C2H8N2 [P21/c, no. 14], at 2 GPa
functional: DD-r2SCANH
calculated energy gap: 8.01 eV